Y4Zn5Zr (space group P4/mmm)
functional: DFT (r2SCAN)
theoretical band gap: 0.00 eV

Au2Si (space group C2/m)
functional: hybrid DFT (HSE06)
theoretical band gap: 0.00 eV